According to DFT (LDA), the (110) surface of zincblende GaAs (14.2 Å film) has a VBM depth below vacuum of 4.95 eV. In the lab, it shows an ionisation energy of 5.4 eV (single crystal, (110) face, cleaved surface, photoelectric yield spectra).

According to PBE+D3, the (11-20) surface of GaAlO₃ (R3c) (9.8 Å film) has a VBM depth below vacuum of 7.02 eV.

According to r²SCAN+rVV10, a two-dimensional structure of PbSnS₂ (Amm2) (3 layers) (remark: doubtful) has a VBM depth below vacuum of 2.81 eV.

At the r²SCAN+D3(BJ) level, the (100) surface of CuBiSCl₂ (Cmcm) (8.0 Å film) shows a VBM depth below vacuum of 5.42 eV.